Calculated properties

When La2Pt4In5 (Fmmm) is calculated with r2SCAN, the unscreened Drude plasma energy is 3.62 eV, the unscreened plasma energy (minimum over polarisation directions) is 2.87 eV, the lowest plasmon energy is 12.41 eV, the −ε_1/ε_2 at 633 nm is 0.11, the total solar absorptance of an opaque surface is 43 % and the visible light transmittance of a 10 nm film is 31 %.

We ran r2SCAN on Ba2AuZn (P4/mmm) and found that its unscreened Drude plasma energy is 4.61 eV, its lowest plasmon energy is 8.78 eV, its −ε_1/ε_2 at 633 nm is 0.44, its total solar absorptance of an opaque surface is 41 %, its visible light transmittance of a 10 nm film is 46 % and its hyperbolic bandwidth is 0.00 eV.

We ran r2SCAN on LaMg3Ga2 (C2/m) and found that its unscreened Drude plasma energy is 3.20 eV, its unscreened plasma energy (minimum over polarisation directions) is 3.01 eV, its lowest plasmon energy is 12.24 eV, its −ε_1/ε_2 at 633 nm is 0.09, its total solar absorptance of an opaque surface is 39 % and its visible light transmittance of a 10 nm film is 18 %.

We ran r2SCAN on ZrNi4Al8 (I4/mmm) and found that its unscreened Drude plasma energy is 4.05 eV, its unscreened plasma energy (minimum over polarisation directions) is 3.97 eV, its lowest plasmon energy is 18.07 eV, its −ε_1/ε_2 at 633 nm is 0.10, its total solar absorptance of an opaque surface is 41 % and its visible light transmittance of a 10 nm film is 27 %.

When Na2Au2Zn (Immm) is calculated with r2SCAN, the unscreened Drude plasma energy is 6.35 eV, the unscreened plasma energy (minimum over polarisation directions) is 4.65 eV, the lowest plasmon energy is 7.57 eV, the −ε_1/ε_2 at 633 nm is 2.0, the total solar absorptance of an opaque surface is 27 % and the visible light transmittance of a 10 nm film is 50 %.

We ran r2SCAN on Ta2NbZn (P21/m) and found that its unscreened Drude plasma energy is 4.22 eV, its unscreened plasma energy (minimum over polarisation directions) is 3.60 eV, its lowest plasmon energy is 20.15 eV, its −ε_1/ε_2 at 633 nm is 0.24, its total solar absorptance of an opaque surface is 36 % and its visible light transmittance of a 10 nm film is 25 %.

When CrFe4Pt (F-43m) is calculated with r2SCAN, the unscreened Drude plasma energy is 3.96 eV, the −ε_1/ε_2 at 633 nm is 0.09, the total solar absorptance of an opaque surface is 39 %, the visible light transmittance of a 10 nm film is 20 % and the mean ε2 over 800–2500 nm (interband only, no Drude term) is 47.

We ran r2SCAN on SmNiAs (P-6m2) and found that its unscreened Drude plasma energy is 3.53 eV, its unscreened plasma energy (minimum over polarisation directions) is 3.31 eV, its lowest plasmon energy is 15.63 eV, its −ε_1/ε_2 at 633 nm is 0.13, its total solar absorptance of an opaque surface is 55 % and its visible light transmittance of a 10 nm film is 49 %.

When La4N2BrCl (P-6m2) is calculated with r2SCAN, the unscreened Drude plasma energy is 2.06 eV, the unscreened plasma energy (minimum over polarisation directions) is 0.70 eV, the lowest plasmon energy is 2.51 eV, the width of the transparency window above the plasmon is 0.00 eV, the −ε_1/ε_2 at 633 nm is 0.88 and the total solar absorptance of an opaque surface is 49 %.

We ran r2SCAN on TiVInC (P-6m2) and found that its unscreened Drude plasma energy is 2.67 eV, its unscreened plasma energy (minimum over polarisation directions) is 1.86 eV, its lowest plasmon energy is 15.46 eV, its total solar absorptance of an opaque surface is 47 %, its visible light transmittance of a 10 nm film is 22 % and its hyperbolic bandwidth is 0.00 eV.

When TiRh2 (Pnma) is calculated with r2SCAN, the unscreened Drude plasma energy is 2.37 eV, the unscreened plasma energy (minimum over polarisation directions) is 2.11 eV, the lowest plasmon energy is 10.49 eV, the total solar absorptance of an opaque surface is 40 %, the visible light transmittance of a 10 nm film is 14 % and the hyperbolic bandwidth is 0.00 eV.

We ran r2SCAN on NiAgAl2 (P4/mmm) and found that its unscreened Drude plasma energy is 7.23 eV, its unscreened plasma energy (minimum over polarisation directions) is 7.09 eV, its lowest plasmon energy is 16.43 eV, its −ε_1/ε_2 at 633 nm is 0.20, its total solar absorptance of an opaque surface is 36 % and its visible light transmittance of a 10 nm film is 25 %.